Computed values

bare Rh(111), P atom (in HP; bonded to H, and to 3 Rh of the surface) of reacted PH3 (split into HP (on Rh) and 2 × H (on Rh)), coverage 1.01 per nm²
functional: r²SCAN+rVV10
remark: other products may be lower
bond length P-H: 1.42 Å
bond length P-Rh (to the surface): 2.20 Å
height above the adsorbate-free surface's top heavy atom: 1.6 Å

adsorbate-free W(110), P atom (in HP; bonded to H, and to 4 W of the surface) of reacted PH3 (split into HP (on W) and 2 × H (on W)), adsorption density 0.88 nm⁻²
functional: r²SCAN+rVV10
remark: other products may be lower
bond length P-H: 1.42 Å
shortest bond length P-W (to the surface): 2.38 Å
longest bond length P-W (to the surface): 2.74 Å
height above the adsorbate-free surface's top heavy atom: 1.7 Å

2H-tungsten(IV) selenide, substitutional P impurity at the Se site next to H at an interstitial site, 2H phase, experimental lattice constants, charge state 0, C_3v symmetry
functional: GGA-PBEsol
bond length P-H (at the defect): 1.429 Å